Calculated properties

The reaction O(surface) + 2 HF(g) → 2 F(surface) + H2O(g) on fluorinated anatase TiO2(101), with 5.2 terminal F and 5.2 bridging F per nm², after replacing 3.4 O per nm² by 2 F each (1.16 nm² cell) was studied in rev-vdW-DF2//r2SCAN+rVV10 (remark: not checked against measurements; a rebuilt layer, which a real surface needn't reach), where its mean reaction energy (from zero up to this coverage) equals -0.69 eV and its mean reaction energy (from 2.6 per nm² up to this coverage) equals -0.74 eV.
Within DFT-PBEsol, the band of the symmetric N-H stretch of NH2 bonded to two Hf (3 modes per cell) at the reacting site before the step N-H* + HfCl4 → N-HfCl3* + HCl on aminated monoclinic HfO2(001) with surface densities of 3.8 bridging NH2/nm² and 3.8 bridging OH/nm² (computational cell 1.1 nm² in area) (remark: such values missed their lab check in r2SCAN+rVV10) is found to have a harmonic wavenumber (intensity-weighted mean) of 3397 cm-1.
a free-standing (100) film of body-centred-tetragonal GaN, space group P42/mnm, 6 cation layers thick (indices based on a 5.5 × 5.5 × 3.2 Å unit cell, 2×1 supercell, coverage of 4 H2O per 35 Å² on each side) was studied in r2SCAN+rVV10 (remark: not checked against measurements), where its mean bond length of N bound to 4 cations (at the surface) equals 1.94 Å, its mean Bader charge of N bound to 4 cations (at the surface) equals -1.62 e, its mean bond length of NH3 bound to 1 cation (at the surface) equals 2.33 Å, its mean Bader charge of NH3 bound to 1 cation (at the surface) equals 0.04 e, its mean bond length of O bound to 3 cations (at the surface) equals 1.88 Å and its mean Bader charge of O bound to 3 cations (at the surface) equals -1.32 e.
The reaction O-Ti(OEt)3* + H → O-Ti(OEt)2* + EtOH (ligand's removal by a hydrogen atom; following O-H* + Ti(OEt)4 → O-Ti(OEt)3* + EtOH; the grafted Ti is bonded to one O of the surface) on α-cristobalite SiO2(101) at a hydroxyl coverage of 4.9 nm⁻² (one OH per silanol Si) (simulation box cross-sectional area: 1.63 nm2) was studied in HSE06-D3(BJ)//r2SCAN+rVV10, where its lowest unoccupied level of the slab (after the step, with any gaseous product gone, relative to vacuum) equals -1.26 eV.
Within PBEsol on r2SCAN geometries, a single interstitial Ag atom in a-HfO2 (q = +1 e, averaged over the simulation cells) (remark: not checked against measurements; a learned potential made the glass; a lower path may be missing; the glass settles at the lowest site, which raises the barrier) is found to have a barrier to migrate 10 Å from its lowest site of 2.55 eV.
Within DFT-PBEsol, an isolated S adatom on Ru(10-10) is found to have a distance to the nearest Ru atom (at its lowest site) of 2.32 Å, a height above the clean surface's outermost atom (at its lowest site) of 1.22 Å, a Bader charge (at its lowest site) of -0.46 e and a magnitude of its Hirshfeld spin moment (at its lowest site) of 0.00 μB.
Within PBEsol at r2SCAN's lattice, a S-for-Si substitution (S_{Si}) in 4H-SiC (4H polytype, charge +2, C3v symmetry, local vibrational mode: the highest of 3, mostly of atoms other than the defect's S, in a phonon gap) (remark: its lab check passed, but had no case like this) is found to have a harmonic wavenumber of 700 cm-1.
Within DFT (LDA), cubic rocksalt (B1) GaN with strontium and zirconium substituting 4.17% and 4.17% of the cations, respectively (fully relaxed, single Ga44Sr2Zr2N48 SQS) (remark: not checked against measurements) is found to have a lattice constant a of 4.254 Å.
NH3 adsorbed on Mo(110) precovered with 1.1 PhMe per nm² (slab area 1.75 × 10⁻¹⁴ cm² per cell) was studied in r2SCAN+rVV10//rev-vdW-DF2 (remark: the same calculation in rev-vdW-DF2 missed its lab check on clean surfaces), where its adsorption energy (negative if bound) equals -1.01 eV.
a Si3≡Si• dangling bond near the HfO2/Si(001) interface (0.7 Å into the Si from interface 2, the lower (001) face of Si against HfO2, total charge 0, reaction: Si-H + H2O → Si-OH + H2) was studied in HISS (remark: one path at one site in one model; an end point may not be fully relaxed; the path dips below its end; not checked against measurements), where its energy of the final state relative to the neutral passivated site alone and H2O in the gas equals -1.34 eV.
An interstitial Li atom (Li_{i}) in zircon-type ZrSiO4 (in the energetically most favorable arrangement on its migration route) was studied in DFT-HSE06 (remark: not checked against measurements), where its lowest principal value of the elastic dipole (positive if it expands the crystal) (charge +1, Fermi level at the valence band top) equals 1.9 eV, its middle principal value of the elastic dipole (positive if it expands the crystal) (charge +1, Fermi level at the valence band top) equals 5.7 eV and its highest principal value of the elastic dipole (positive if it expands the crystal) (charge +1, Fermi level at the valence band top) equals 7.1 eV.
Within DFT-r2SCAN, a single interstitial Al atom in a-Ta40W35Si25 (initially placed in the largest voids and relaxed, averaged over sites) (remark: not checked against measurements; a learned potential made the glass; an estimate, as the glass settled further at some sites; the glass settled further at some sites) is found to have a solution energy (against bulk Al) of 0.60 eV.